DFT results

DFT-r2SCAN predicts that InAuTi2 [Pmmn] has a plasma frequency ω_p of 3.05 eV, a Fermi velocity v_F (rms) of 3.75 ×10⁵ m/s, an interconnect figure of merit ρλ of 21.2 ×10⁻¹⁶ Ω m², a lowest plasma frequency ω_p of 2.04 eV, a maximum plasma energy ħω_p of 3.51 eV and an electrical resistivity times electron mean free path (ρ·λ) for transport along the best axis of 16.6 ×10⁻¹⁶ Ω m².

DFT-r2SCAN gives IrAgF5 [C2/c] an average Bader volume of Ag of 20.0 Å3, an average Bader volume of Ir of 12.5 Å3 and an average Bader volume of F of 14.1 Å3.

DFT-r2SCAN predicts that Ni2LaSi2 [P4/nmm] has a shortest Ni–Si bond length of 2.35 angstrom and a shortest La–Ni bond length of 3.13 angstrom.

DFT-r2SCAN predicts that Ag2Ba2TeSF2 [P4mm] has a mean net atomic charge of Ag from Bader analysis of 0.22 e, a mean net atomic charge of Ba from Bader analysis of 1.59 e, a mean net atomic charge of Te from Bader analysis of -0.84 e, a mean net atomic charge of S from Bader analysis of -1.07 e and a mean net atomic charge of F from Bader analysis of -0.86 e.

r²SCAN+rVV10 predicts that Ca4C3S [R3m] has an elastic shear modulus of 20.0 GPa, an E of 52.9 GPa, a Poisson coefficient of 0.32, a crystallographic density D_x of 2.23 g/cm3, a K of 49.8 GPa and an elastic anisotropy index Aᵁ of 2.0.

DFT-r2SCAN gives Pu2AgLiSe4 [P2/m] a magnitude of the Pu spin magnetic moment with spin-orbit coupling of 4.66 μB and a net spin magnetisation including spin-orbit coupling of 9.70 μB per formula unit.

DFT-r2SCAN predicts that Ga9Zn2La3 [Immm] has a PDOS(E_F) of lanthanum 5d orbitals per eV per atom of La of 0.51, a PDOS(E_F) of lanthanum 4f orbitals per eV per atom of La of 0.090, a PDOS(E_F) of zinc 3d orbitals per eV per atom of Zn of 0.011, a PDOS(E_F) of gallium 4s orbitals per eV per atom of Ga of 0.042 and a PDOS(E_F) of gallium 4p orbitals per eV per atom of Ga of 0.19.

r²SCAN+rVV10 gives Sb2O3 [Fd-3m] an electron effective mass m* of 0.61 m0.